DFT results

Q: What does r²SCAN shifted to the HSE06 gap give for Na2Th(PO4)2 [C2/c, no. 15]?
A: The direct optical absorption onset E_onset at 1 μm⁻¹ is 6.97 eV, the computed offset of the absorption onset above the band gap is 0.06 eV, the direct optical absorption onset E_onset at 10 μm⁻¹ is 7.14 eV, the direct-transition absorption coefficient α(589 nm) is 0.00 per μm and the η_max of an ideal 0.5 μm thick solar cell (direct transitions only) is 0.0 %.

Task: estimate the r²SCAN+rVV10 shifted to the HSE06 gap result for C8H8Br2CoN4 [I4122].
Answer: direct optical absorption onset E_onset at 1 μm⁻¹ 3.73 eV, computed offset of the absorption onset above the band gap 0.13 eV, direct optical absorption onset E_onset at 10 μm⁻¹ 4.64 eV, direct-transition absorption coefficient α(589 nm) 0.00 per μm and η_max of an ideal 0.5 μm thick solar cell (direct transitions only) 0.3 %

Task: estimate the r²SCAN shifted to the HSE06 gap result for YAc(CN2)3 [R3, no. 146].
Answer: direct optical absorption onset E_onset at 1 μm⁻¹ 5.13 eV, computed offset of the absorption onset above the band gap 0.18 eV, direct optical absorption onset E_onset at 10 μm⁻¹ 5.19 eV, direct-transition absorption coefficient α(589 nm) 0.00 per μm and η_max of an ideal 0.5 μm thick solar cell (direct transitions only) 0.0 %

Task: estimate the r²SCAN shifted to the HSE06 gap result for TiO(SeO4) [Pnma, no. 62].
Answer: direct optical absorption onset E_onset at 1 μm⁻¹ 3.85 eV, computed offset of the absorption onset above the band gap 0.00 eV, direct optical absorption onset E_onset at 10 μm⁻¹ 3.89 eV, direct-transition absorption coefficient α(589 nm) 0.00 per μm and η_max of an ideal 0.5 μm thick solar cell (direct transitions only) 0.2 %

Task: estimate the r²SCAN+rVV10 shifted to the HSE06 gap result for PbCl2-type BaBrCl [Pnma, no. 62].
Answer: direct optical absorption onset E_onset at 1 μm⁻¹ 6.43 eV, computed offset of the absorption onset above the band gap 0.47 eV, direct optical absorption onset E_onset at 10 μm⁻¹ 6.61 eV, direct-transition absorption coefficient α(589 nm) 0.00 per μm and η_max of an ideal 0.5 μm thick solar cell (direct transitions only) 0.0 %

Q: What does r²SCAN shifted to the HSE06 gap give for CsCdP3O9 [Pnma, no. 62]?
A: The direct optical absorption onset E_onset at 1 μm⁻¹ is 7.49 eV, the computed offset of the absorption onset above the band gap is 1.07 eV, the direct optical absorption onset E_onset at 10 μm⁻¹ is 8.10 eV, the direct-transition absorption coefficient α(589 nm) is 0.00 per μm and the η_max of an ideal 0.5 μm thick solar cell (direct transitions only) is 0.0 %.

Q: What does r²SCAN shifted to the HSE06 gap give for Rb3BaMg2H9 [P-3m1, no. 164]?
A: The direct optical absorption onset E_onset at 1 μm⁻¹ is 3.59 eV, the computed offset of the absorption onset above the band gap is 0.20 eV, the direct optical absorption onset E_onset at 10 μm⁻¹ is 4.49 eV, the direct-transition absorption coefficient α(589 nm) is 0.00 per μm and the η_max of an ideal 0.5 μm thick solar cell (direct transitions only) is 1.1 %.

Q: What does r²SCAN+rVV10 shifted to the HSE06 gap give for Ba2LaAlS5 [Cmc21]?
A: The direct optical absorption onset E_onset at 1 μm⁻¹ is 3.30 eV, the computed offset of the absorption onset above the band gap is 0.33 eV, the direct optical absorption onset E_onset at 10 μm⁻¹ is 4.35 eV, the direct-transition absorption coefficient α(589 nm) is 0.00 per μm and the η_max of an ideal 0.5 μm thick solar cell (direct transitions only) is 2.1 %.

Task: estimate the r²SCAN shifted to the HSE06 gap result for NaLa5S8 [I-4, no. 82].
Answer: direct optical absorption onset E_onset at 1 μm⁻¹ 3.10 eV, computed offset of the absorption onset above the band gap 0.26 eV, direct optical absorption onset E_onset at 10 μm⁻¹ 3.44 eV, direct-transition absorption coefficient α(589 nm) 0.00 per μm and η_max of an ideal 0.5 μm thick solar cell (direct transitions only) 4.2 %

Q: What does r²SCAN+rVV10 shifted to the HSE06 gap give for MgHSe [C2/m]?
A: The direct optical absorption onset E_onset at 1 μm⁻¹ is 4.37 eV, the computed offset of the absorption onset above the band gap is 0.22 eV, the direct optical absorption onset E_onset at 10 μm⁻¹ is 4.87 eV, the direct-transition absorption coefficient α(589 nm) is 0.00 per μm and the η_max of an ideal 0.5 μm thick solar cell (direct transitions only) is 0.0 %.

Q: What does r²SCAN+U shifted to the HSE06 gap give for TlFeAlF6 [C2, no. 5]?
A: The direct optical absorption onset E_onset at 1 μm⁻¹ is 6.05 eV, the computed offset of the absorption onset above the band gap is 2.05 eV, the direct optical absorption onset E_onset at 10 μm⁻¹ is 6.48 eV, the direct-transition absorption coefficient α(589 nm) is 0.00 per μm and the η_max of an ideal 0.5 μm thick solar cell (direct transitions only) is 0.0 %.

Q: What does r²SCAN+rVV10 shifted to the HSE06 gap give for K4HoAc3S8 [R-3m, no. 166] (remark: 4f levels left out)?
A: The direct optical absorption onset E_onset at 1 μm⁻¹ is 3.67 eV, the computed offset of the absorption onset above the band gap is 0.20 eV, the direct optical absorption onset E_onset at 10 μm⁻¹ is 3.97 eV, the direct-transition absorption coefficient α(589 nm) is 0.00 per μm and the η_max of an ideal 0.5 μm thick solar cell (direct transitions only) is 0.7 %.

Q: What does r²SCAN shifted to the HSE06 gap give for Ca2Ga2SiO6(OH)2 [I-42m]?
A: The direct optical absorption onset E_onset at 1 μm⁻¹ is 5.84 eV, the computed offset of the absorption onset above the band gap is 0.30 eV, the direct optical absorption onset E_onset at 10 μm⁻¹ is 6.76 eV, the direct-transition absorption coefficient α(589 nm) is 0.00 per μm and the η_max of an ideal 0.5 μm thick solar cell (direct transitions only) is 0.0 %.

Q: What does r²SCAN+U shifted to the HSE06 gap give for Li2VBr2Cl2 [Cmmm, no. 65]?
A: The direct optical absorption onset E_onset at 1 μm⁻¹ is 4.34 eV, the computed offset of the absorption onset above the band gap is 0.02 eV, the direct optical absorption onset E_onset at 10 μm⁻¹ is 5.64 eV, the direct-transition absorption coefficient α(589 nm) is 0.00 per μm and the η_max of an ideal 0.5 μm thick solar cell (direct transitions only) is 0.0 %.

Task: estimate the r²SCAN+rVV10 shifted to the HSE06 gap result for FeC6O2N6H8 [C2/m, no. 12].
Answer: direct optical absorption onset E_onset at 1 μm⁻¹ 4.92 eV, computed offset of the absorption onset above the band gap 1.35 eV, direct optical absorption onset E_onset at 10 μm⁻¹ 6.04 eV, direct-transition absorption coefficient α(589 nm) 0.00 per μm and η_max of an ideal 0.5 μm thick solar cell (direct transitions only) 0.2 %

Task: estimate the r²SCAN+U shifted to the HSE06 gap result for NiCO4 [P21, no. 4].
Answer: direct optical absorption onset E_onset at 1 μm⁻¹ 3.54 eV, computed offset of the absorption onset above the band gap 0.06 eV, direct optical absorption onset E_onset at 10 μm⁻¹ 5.17 eV, direct-transition absorption coefficient α(589 nm) 0.00 per μm and η_max of an ideal 0.5 μm thick solar cell (direct transitions only) 1.1 %

Q: What does r²SCAN shifted to the HSE06 gap give for Tl3ZrF7 [R3m, no. 160]?
A: The direct optical absorption onset E_onset at 1 μm⁻¹ is 4.57 eV, the computed offset of the absorption onset above the band gap is 0.25 eV, the direct optical absorption onset E_onset at 10 μm⁻¹ is 4.95 eV, the direct-transition absorption coefficient α(589 nm) is 0.00 per μm and the η_max of an ideal 0.5 μm thick solar cell (direct transitions only) is 0.0 %.

Q: What does r²SCAN shifted to the HSE06 gap + SOC give for Rb3NpO4(OH)2·H2O [P21/c, no. 14]?
A: The direct optical absorption onset E_onset at 1 μm⁻¹ is 3.85 eV, the computed offset of the absorption onset above the band gap is 0.47 eV, the direct optical absorption onset E_onset at 10 μm⁻¹ is 4.82 eV, the direct-transition absorption coefficient α(589 nm) is 0.00 per μm and the η_max of an ideal 0.5 μm thick solar cell (direct transitions only) is 0.3 %.

Q: What does r²SCAN shifted to the HSE06 gap give for CaAl2Se2S2 [Cccm, no. 66]?
A: The direct optical absorption onset E_onset at 1 μm⁻¹ is 4.69 eV, the computed offset of the absorption onset above the band gap is 0.38 eV, the direct optical absorption onset E_onset at 10 μm⁻¹ is 5.10 eV, the direct-transition absorption coefficient α(589 nm) is 0.00 per μm and the η_max of an ideal 0.5 μm thick solar cell (direct transitions only) is 0.0 %.

Q: What does r²SCAN+rVV10 shifted to the HSE06 gap give for K8I3Br4Cl [R-3m, no. 166]?
A: The direct optical absorption onset E_onset at 1 μm⁻¹ is 5.15 eV, the computed offset of the absorption onset above the band gap is 0.07 eV, the direct optical absorption onset E_onset at 10 μm⁻¹ is 6.27 eV, the direct-transition absorption coefficient α(589 nm) is 0.00 per μm and the η_max of an ideal 0.5 μm thick solar cell (direct transitions only) is 0.0 %.

Task: estimate the r²SCAN shifted to the HSE06 gap result for Fr2NaAl3F12 [R-3m].
Answer: direct optical absorption onset E_onset at 1 μm⁻¹ 9.25 eV, computed offset of the absorption onset above the band gap 0.17 eV, direct optical absorption onset E_onset at 10 μm⁻¹ 10.19 eV, direct-transition absorption coefficient α(589 nm) 0.00 per μm and η_max of an ideal 0.5 μm thick solar cell (direct transitions only) 0.0 %

Q: What does r²SCAN+rVV10 shifted to the HSE06 gap give for C4H6O2S4 [P-1]?
A: The direct optical absorption onset E_onset at 1 μm⁻¹ is 4.75 eV, the computed offset of the absorption onset above the band gap is 0.16 eV, the direct optical absorption onset E_onset at 10 μm⁻¹ is 4.88 eV, the direct-transition absorption coefficient α(589 nm) is 0.00 per μm and the η_max of an ideal 0.5 μm thick solar cell (direct transitions only) is 0.0 %.

Task: estimate the r²SCAN shifted to the HSE06 gap result for LiNpSb2O8 [Cmmm, no. 65].
Answer: direct optical absorption onset E_onset at 1 μm⁻¹ 3.45 eV, computed offset of the absorption onset above the band gap 0.59 eV, direct optical absorption onset E_onset at 10 μm⁻¹ 5.26 eV, direct-transition absorption coefficient α(589 nm) 0.00 per μm and η_max of an ideal 0.5 μm thick solar cell (direct transitions only) 1.3 %

Q: What does r²SCAN+rVV10 shifted to the HSE06 gap give for Na2PbBr4 [Cmmm, no. 65]?
A: The direct optical absorption onset E_onset at 1 μm⁻¹ is 4.23 eV, the computed offset of the absorption onset above the band gap is 0.16 eV, the direct optical absorption onset E_onset at 10 μm⁻¹ is 4.75 eV, the direct-transition absorption coefficient α(589 nm) is 0.00 per μm and the η_max of an ideal 0.5 μm thick solar cell (direct transitions only) is 0.0 %.